Simulation summary

Within r2SCAN+rVV10, RbSc₂Cl₆ (space group C2/m, monoclinic) is found to have a volume of 30 Å³ per atom.